Calculated properties

formula	symmetry	system	method	remark	result
6H-perovskite Ba₃LaRu₂O₉	-	neutral native O interstitial, 30-atom cell, from the pure elements	PBEsol	doubtful	E_form 0.42 eV
Nb₃Si₂	P4/mbm, no. 127	Si-site Au, 1 in 12	vdW-DF-cx	doubtful: it includes the strain energy of another functional's geometry	ΔE_sub 1.38 eV
Y₂TeS	R3m, no. 160	Te-site I, 1 in 13	vdW-DF-cx	doubtful: the average over energy may be far from the value at the Fermi level itself, and can even change the other way	density of states N(E) averaged over approximately E_F ± 0.4 eV 0.389 states/eV per atom
Al₂InGaTeSeS₂	Pm, no. 6	-	PBEsol	-	heat of formation -0.51 eV atom⁻¹
CoC4N2H4Cl2	Cmmm	sheet, 1 layer	HSE06	-	magnetization M 0.23 μB per atom
MgLa₂GeO₆	R-3, no. 148	neutral vacancy on the La sublattice, 30-atom cell, from the pure elements	r2SCAN	-	E_form 13.61 eV
ScZr₂Co	Pnma, no. 62	-	HSE06	-	density of states N(E) averaged over approximately E_F ± 0.4 eV 0.780 states/eV per atom
V₅Ni	Cmmm, no. 65	(010) surface, 18.1 Å film	HSE06	-	work function φ 4.69 eV
Co₂PtNi	P4/mmm, no. 123	neutral N interstitial, 32-atom cell	r2SCAN+rVV10	-	density of states N(E) averaged over approximately E_F ± 0.4 eV 0.753 states/eV per atom; spin polarisation of the electronic states near the Fermi level -62.40 %; total spin moment per cell 40.26 μ_B; largest local spin magnetic moment μ_spin 2.106 μ_B
Ti2ZnGe3	Amm2	(010) surface, 3.7 Å film	AM05	doubtful: it includes the strain energy of another functional's geometry	surface energy 1.89 J m-2
Ti₆CuGa₂	P-62m, no. 189	(10-10) surface, 12.6 Å film	r2SCAN	-	surface energy 2.20 J m-2
Ga₃Al₂As₂Sb₃	I-4m2, no. 119	-	PBEsol	-	shear modulus (VRH average) 33.55 GPa; E_VRH 84.54 GPa; elastic constant C11 110.5 GPa; elastic constant C12 23.10 GPa; elastic constant C13 43.04 GPa